Computed values

## InAsTe$_{3}$ in Cmc2$_{1}$
r²SCAN+rVV10 results
ΔE$_{f}$: -0.20 eV/atom

## Cu$_{3}$Ga in P6$_{3}$/mmc
DFT-r2SCAN results
ΔE$_{f}$: -0.10 eV/atom

## Ta$_{4}$InC$_{2}$ in Cmcm
DFT-r2SCAN results
ΔE$_{f}$: -0.34 eV/atom

## BaAu$_{2}$Zn$_{3}$ in C2/m
DFT-r2SCAN results
ΔE$_{f}$: -0.45 eV/atom

## Sc$_{5}$AsSe$_{4}$ in Immm
DFT-PBEsol results
ΔE$_{f}$: -1.65 eV/atom

## Pt$_{5}$AgAs in P4/mmm
DFT-r2SCAN results
ΔE$_{f}$: -0.11 eV/atom

## sinhalite (MgAlBO$_{4}$)
r²SCAN+rVV10 results
ΔE$_{f}$: -3.08 eV/atom

## TlAg$_{7}$Cr$_{8}$Zr$_{8}$S$_{32}$ in Fmm2
DFT-r2SCAN results
ΔE$_{f}$: -1.17 eV/atom